{"formula": "AuAl2", "sg": "Fm-3m", "case": "0.2 at.% excess Al", "xc": "PBEsol + transition-state theory with r2SCAN vibrations", "remark": "the same calculation in r2SCAN missed its lab check on diffusion in compounds; a lower path may exist", "local Arrhenius slope at 300 °C, as an activation energy, of the net-transport (not tracer) diffusivity of Au [eV]": 2.49, "log₁₀(D / cm² s⁻¹) for net Au transport at 100 °C (non-tracer)": -35.8, "log₁₀(D / cm² s⁻¹) for net Au transport at 300 °C (non-tracer)": -24.1, "log₁₀(D / cm² s⁻¹) for net Au transport at 400 °C (non-tracer)": -20.9}